α-GaN, S_N-V_N associate, net magnetization 0 μB (q = +2), 1 μB (q = +1) by HSE06 (remark: the pair isn't bound at some charges) → transition level above valence band (+2/+1) 2.39 eV, transition level below conduction band (+2/+1) 0.82 eV
VN in P-6m2, #187, manganese impurity atoms dissolved, element-rich limits at μ_i = μ_i(pure element) or where a vacancy formation energy reaches zero, other compounds neglected by RPBE on r²SCAN geometries (remark: the same calculation in r2SCAN missed its lab check; this route is in doubt) → equilibrium activation energy of diffusion by N vacancies, from its most stable site (V-rich) 6.08 eV, equilibrium activation energy of diffusion by N vacancies, from its most stable site (N-rich) 11.92 eV
AlN(10-10) passivated with one OH group on every outermost Al and one H atom on every outermost N, band of the bend of NH bonded to three Al (the 3rd highest in wavenumber of 3 such; 2 modes per cell) at the reacting site after the step O-H* + MoO2Cl2 → O-MoO2Cl* + HCl, A_cell = 0.9 nm² by PBEsol (remark: not checked against measurements; the product may have lower forms; rough, from few k-points) → infrared intensity (per cell, summed over both in-plane directions) 420 km/mol
SiH2Cl adsorbed on Co/Si-terminated CoSi(100) precovered with 3.2 Me-amd per nm², 1.56 nm² cell, Me-amd: N,N'-dimethylacetamidinate by RPBE//rev-vdW-DF2 (remark: the same calculation in rev-vdW-DF2 missed its lab check on clean surfaces; the layer has a lower arrangement that the search missed) → formation energy (against SiH4(g), HCl(g) and H2(g)) -0.15 eV
Mo(CO)6 on Ge(100)-(2×1) where every dimer carries one OH on one atom and one H on the other, the OH always on the same side of the row, associative (non-dissociative) adsorption at 0.78 nm⁻² by ωB97M-V//r²SCAN+rVV10 (remark: not checked against measurements) → adsorption energy (negative if bound) -0.66 eV
elementary step SiHI2* → SiI2* + H* on the Si termination of Mo3Si(110) at 14.8 nm⁻² N precoverage, lateral cell area: 1.35 nm² by RPBE//rev-vdW-DF2 (remark: not checked against measurements; the surface itself rearranges; the layer rearranges into a lower form than its reference; the layer has a lower arrangement that the search missed; may include a further rebuilding of the surface; the products may have a lower form, or attract) → reaction energy (each species adsorbed separately) 1.03 eV
SF4 adsorbed on bare monoclinic ZrO2(-111), coverage 0.75 per nm², intact by RPBE-D3//r²SCAN+rVV10 (remark: not checked against measurements; at best metastable, as a reacted form is lower in r2SCAN+rVV10) → adsorption energy (negative if bound) -0.45 eV
single Si atom on suspended graphene containing a 21.8° pentagon-heptagon tilt grain boundary by transition-state theory on HSE06-D3(BJ) on r²SCAN+rVV10 geometries (remark: not checked against measurements; bonds of the sheet break open; a lower site may be missing; the atom probably desorbs more easily than it passes; rough, by a factor of ten or more; no tunnelling) → log10 of the rate of crossing the barrier through the sheet in s⁻¹ (from where it lands, 25 °C) -61.1, log10 of the rate of crossing the barrier through the sheet in s⁻¹ (from where it lands, 400 °C) -20.4
antipolar Pbca HfO2 (201) slab in vacuum (8 cation layers), indexed with a = 10.0 Å, b = 5.2 Å, c = 5.0 Å, coverage of 6 H2O per 74 Å² on each surface by r²SCAN+rVV10 (remark: not checked against measurements) → surface stress along the cell's 5.21 Å edge (positive if tensile) -0.58 N/m, surface stress perpendicular to the cell's 5.21 Å edge (positive if tensile) 0.58 N/m, magnitude of the shear surface stress along the cell's 5.21 Å edge 0.00 N/m
zinc-blende GaSb in F-43m, #216, antimony vacancies, charge state +1 by r²SCAN + T-matrix (remark: not checked against measurements; the defect's scattering is probably a little low; a charged defect's resonance can depend on the cell's size; a lower structure may have been missed; this charge state may not be the stable one) → lowest resonant phonon-scattering frequency (sharp or broad, from the scattering phase shifts) 1.3 THz
β-Si3N4(10-10) with 4.5 NH2 and 4.5 NH per nm², etch step (*N)SiF3 + HF(g) → *NH + SiF4(g) (HF breaking the last Si-N back bond, with a neighbouring group of the surface as the proton's relay; once the site has reacted with 2 HF; the site also has a dative bond to *NH2), 1.32 nm² cell by transition-state theory on HSE06-D3(BJ)//r²SCAN+rVV10 (remark: r2SCAN+rVV10 missed its lab check on barriers) → log10 of the rate of crossing the barrier in s⁻¹ (from the gas at 1 Torr, per free site, 250 °C) -1.9, log10 of the rate of crossing the barrier in s⁻¹ (from the gas at 1 Torr, per free site, 600 °C) 1.1, log10 of the rate constant of crossing the barrier in s⁻¹ (from the adsorbed state, 25 °C) -9.9, log10 of the rate constant of crossing the barrier in s⁻¹ (from the adsorbed state, 250 °C) 1.1, log10 of the rate constant of crossing the barrier in s⁻¹ (from the adsorbed state, 600 °C) 7.0
the reaction MoO2Br* → MoOBr* + O* on Mo/Si-terminated tetragonal MoSi2(110) by harmonic transition-state theory on r²SCAN+rVV10//rev-vdW-DF2 (remark: the same calculation in rev-vdW-DF2 missed its lab check on barriers; only an estimate, as no saddle converged) → log10 of the forward rate constant in s⁻¹ (200 °C) 9.5, log10 of the forward rate constant in s⁻¹ (300 °C) 10.0, log10 of the forward rate constant in s⁻¹ (400 °C) 10.3, log10 of the backward rate constant in s⁻¹ (300 °C, per site at unit coverages) 6.7
an extra Ge atom in hydrogenated amorphous silicon, with 10% H, charge +2, Fermi level at mid-gap, mean over cells' lowest sites by r²SCAN+rVV10 on r²SCAN geometries (remark: not checked against measurements; a learned potential made the glass; charge or spin leaves the guest in some cells) → solution energy (against bulk Ge) 0.56 eV, solution energy (against a free Ge atom) -3.50 eV
zinc-blende ZnTe, Al_Zn-N_Te associate, charge 0, C3v symmetry, local vibrational mode: the 2nd highest of 4 found about its light atoms, 2-fold degenerate by HSE06 at r²SCAN's lattice (remark: further local modes may be missing) → harmonic wavenumber (64-site cell, one k-point) 458 cm-1
CH3CH(CH3)OH* → CH3C(CH3)OH* + H* on Ru(0001) precovered with 2.9 tmm nm⁻², 1.02 nm² cell, tmm: trimethylenemethane by optB88-vdW//rev-vdW-DF2 (remark: the same calculation in rev-vdW-DF2 missed its lab check on clean surfaces' barriers) → activation barrier from the adsorbed reactant 1.56 eV, energy of the transition state relative to the gas-phase reactant 1.10 eV
aqueous reaction H2O + Si(OH)3(Si(OH)3) → SiH(OH)3 + Si(OH)4, 1 M undissociated species in pure water, implicit solvent only by ωB97M-V/SMD//B3LYP-D4 (remark: checked against only a few measurements) → Gibbs energy of reaction at 25 °C -143.4 kJ/mol, electronic energy of reaction -127.5 kJ/mol
amorphous In-Ga-Zn oxide (In:Ga:Zn = 4:1:1), Zn atom (bonded to 5 O at 1.97 to 2.16 Å), defect-free, quenched sample 5 by HSE06 on r²SCAN geometries (remark: such values missed their lab check; a learned potential made the glass; the sign means little, as η is near 1) → quadrupole coupling C_Q of ⁶⁷Zn -19.0 MHz
α-Al2O3(0001) hydroxylated to 15.3 bridging OH/nm², reaction O-H* + B(OiPr)3 → O-B(OiPr)2* + iPrOH (first ligand exchange), lateral cell size 1.37 nm² by r²SCAN+rVV10 → change in the cell's outward dipole (after the step, with any gaseous product gone, from the surface before the step) 0.20 e Å
the reaction Al(C2H5)3Cl* + Cu* → Al(C2H5)2Cl* + Cu(C2H5)* on Al/Cu-terminated η2-CuAl(001) (axes b < c < a) by RPBE//rev-vdW-DF2 (remark: the saddle is only one stage's, and another may be higher; DFT didn't follow the whole path) → activation barrier from the separately adsorbed reactants 0.54 eV
interstitial O near the interface of SiO2 on the polar faces of GaN, 6.2 Å into the amorphous SiO2 from interface 1, the Ga face, (0001), of GaN against SiO2, bonded to 1 O + 1 Si at charge +1, bonded to 1 Ga + 1 Si at charge -2 by HSE06 (remark: one site in one model; its depth differs with its charge; this method missed its lab check; includes rebonding) → vertical level above valence band of GaN (charge -1 to 0) 0.05 eV, relaxation energy after the vertical transition (charge -1 to 0) 1.22 eV, mass-weighted displacement ΔQ between the charge states (0/-1) 20.9 amu^½ Å
an O vacancy with added Cl near the interface of Al2O3 on Si(001), 0.2 Å into the amorphous Al2O3 from interface 1, the upper (001) face of Si against Al2O3 by r²SCAN (remark: one site in one model; the same calculation in HSE06 missed its lab check) → transition level above valence band of Si (+1/-1) 0.76 eV
an N vacancy with added H near the interface of Si3N4 on the polar faces of Al0.25Ga0.75N, 1.4 Å into the Al0.25Ga0.75N from interface 1, the metal face, (0001), of Al0.25Ga0.75N against Si3N4 by r²SCAN (remark: one site in one model; one charge is only metastable; the passivant doesn't stay bonded at the defect; its depth differs with its charge; the same calculation in HSE06 missed its lab check) → transition level above valence band of Al0.25Ga0.75N (+4/+2) -0.23 eV
Mo(110), with half a layer of O in threefold hollows (2×1), then modified (added Cl: 7.2 per nm²), recoil ejection of Cl from the surface, outermost Cl atom with 3 Cl-Mo bonds to the surface, 3.317 eV recoil along the outward surface normal, 1.12 nm² cell, 0 K, single trajectory by r²SCAN molecular dynamics (remark: the fragment may still share charge with the slab where its flight was stopped) → kinetic energy of the Cl along the normal (at 13.99 fs) 2.72 eV, kinetic energy of the Cl along the normal (at 26.3 fs) 2.06 eV, kinetic energy of the Cl along the normal (at 43.5 fs) 1.40 eV, kinetic energy of the Cl along the normal (at 64.5 fs) 0.95 eV, kinetic energy of the Cl along the normal (at 85.5 fs) 0.75 eV
near-interface V_O, amorphous Al2O3 on 1L WSe2, z = 2.1 Å into a-Al2O3 (z = 0 at interface 1), bonding neighbors: 3 Al by r²SCAN+rVV10 (remark: one site in one model; one charge is only metastable; not converged with the cell's size; a lower structure may be missing; the same calculation in HSE06 missed its lab check) → transition level above valence band of monolayer WSe2 (+2/+1) 1.72 eV